Computed values

We ran ωB97X-D3(BJ) on gaseous Zn(SH)2 (name: bis(sulfanyl)zinc) and found that its centre-to-ligand Zn–S distance is 2.156 Å and its S–Zn–S angle is 179 deg.